First-principles data

With r²SCAN, we obtain for a Zn atom (bonded to 4 O; 3.49 Å from the defect) at interstitial H (charge -1; as H on metal; nearest metals Zn at 1.8 Å, Ga at 1.8 Å, In at 2.1 Å, In at 2.7 Å and Zn at 3.1 Å) in glassy InGaZnO4 (remark: such values missed their lab check; a learned potential made the glass; usually not the lowest form at this charge) a QCC C_Q for Zn-67 of 21.2 MHz and an EFG tensor asymmetry of 0.75.